LC-ωPBE predicts that SiSSe (P21/c, #14) (+2% [001] uniaxial strain) has an E_onset (α = 10 μm⁻¹) of 9.180 eV, a 589 nm reflectivity of 9.048 %, an index of refraction at 589 nm of 1.860, an extinction coefficient k at 589 nm of 0.000, an index of refraction at 193 nm of 2.056 and an extinction coefficient k at 193 nm of 0.000.